Computed values

* bare Ru(0001), reaction [S]* + HfCl4 → Cl* + [S]HfCl3* at a full inhibitor layer of benzenethiol (bound by PhSH → C6H5* + S* + ½ H2; 1.9 per nm²), 1.57 nm² cell: optB88-vdW//r2SCAN+rVV10 (remark: not checked against measurements) reaction energy before product desorption, relative to the separated reactants -0.42 eV
* the reaction Ir(MeCp)(cod)* → Ir(cod)* + (MeCp)* on Ir(211), cod: 1,5-cyclooctadiene: r2SCAN+rVV10//rev-vdW-DF2 (remark: this method puts whole depositions too far uphill) reaction energy relative to isolated adsorbed species, without coadsorbate interactions -1.69 eV
* β-Si3N4(0001) with 6.0 NH2 and 6.0 NH per nm², reaction N-SiH(NMe2)2* + NH2 → N-Si(NMe2)2* + NH3 (hydrogen abstraction by a radical; following N-H* + SiH(NMe2)3 → N-SiH(NMe2)2* + HNMe2; the grafted Si is bonded to one NH of the surface), 1.50 nm² cell: HSE06-D3(BJ)//r2SCAN+rVV10 with a ωB97M-V cluster correction (remark: not checked against measurements) reaction energy from separated reactants to separated products -0.60 eV, E(adsorbed products before desorption) − E(separated reactants) -0.86 eV, volatile by-product desorption energy 0.26 eV
* H loss from cyclic CCHCHCHCHCH* to cyclic CCCHCHCHCH* and adsorbed H on Al-terminated Al$_{3}$Ti(110): RPBE//rev-vdW-DF2 (remark: not checked against measurements) reaction energy relative to isolated adsorbed species, without coadsorbate interactions 0.74 eV
* loss of one O atom from adsorbed OSiO to the surface, forming SiO* and O*, on Si-terminated NiSi$_{2}$(111): r2SCAN+rVV10//rev-vdW-DF2 (remark: not checked against measurements) reaction energy relative to isolated adsorbed species, without coadsorbate interactions 1.66 eV
* elementary step CCHCHCHCCC* → CCHCHCHC* + C2* on NiAl(110) with mixed Al/Ni termination: r2SCAN+rVV10//rev-vdW-DF2 (remark: not checked against measurements) reaction energy relative to isolated adsorbed species, without coadsorbate interactions -0.27 eV
* wurtzite CoO(0001) with 5.7 bridging OH per nm² (a model of cobalt's native oxide), reaction O-H* + Hf(NMe2)4 → O-Hf(NMe2)3* + HNMe2 (Hf(NMe2)4 = tetrakis(dimethylamido)hafnium) at a full inhibitor layer of acetylacetone (enol) (bound by Hacac + OH* → C5H7O2* + H2O; 2.8 per nm²), 1.40 nm² cell: r2SCAN+rVV10 (remark: not checked against measurements) reaction energy before product desorption, relative to the separated reactants 0.20 eV, reaction energy from the separated reactants to the separated products 0.48 eV
* amorphous HfO2 with 6.7 OH per nm², reaction [C4H4N]* + HfCl4 → Cl* + [C4H4N]HfCl3 at a full inhibitor layer of pyrrole (bound by pyrrole + OH* → C4H4N* + H2O; 3.3 per nm²), less one molecule per cell,, 1.19 nm² cell: rev-vdW-DF2//r2SCAN+rVV10 (remark: not checked against measurements; one patch of a glass that a learned potential made; the separated products may be too high) reaction energy from the separated reactants to the separated products -0.08 eV
* reaction Mo(N(CH3)2)(NH2)* → Mo(HN(CH3)2)(NH)* on Mo/N-terminated β-Mo2N(001): r2SCAN+rVV10//rev-vdW-DF2 (remark: this method puts whole depositions too far uphill) reaction energy relative to isolated adsorbed species, without coadsorbate interactions 0.97 eV
* *Mo(OH)Cl$_{4}$ + *H → *MoCl$_{4}$ + *H$_{2}$O on Mo(321): RPBE//rev-vdW-DF2 (remark: this method puts whole depositions too far uphill) reaction energy relative to isolated adsorbed species, without coadsorbate interactions 0.69 eV
* clean AlN(10$\bar{1}$0) surface, reaction Ga(CH3)3(g) → Ga(CH3)2* + CH3* (dissociative adsorption; Ga(CH3)2 goes to the N atom and CH3 to the Al atom) at two bonded surface atoms (bare Al and bare N), 1.23 nm² cell: ωB97M-V//r2SCAN+rVV10 (remark: not checked against measurements) E(product) − E(separated reactants) -2.57 eV
* a-Ta$_{2}$O$_{5}$ slab with 4.7 surface OH per nm², reaction Ru(PhEt)(Et-chd) → Ru(PhEt)* + Et-chd (Ru(PhEt)(Et-chd) = (1-ethyl-1,4-cyclohexadiene)(ethylbenzene)ruthenium), 1.27 nm² cell: optB88-vdW//r2SCAN+rVV10 (remark: not checked against measurements; one patch of a glass that a learned potential made; the slab has a lower form) reaction energy before product desorption, relative to the separated reactants 0.05 eV, reaction energy from the separated reactants to the separated products 0.66 eV, energy required to desorb the gaseous product 0.61 eV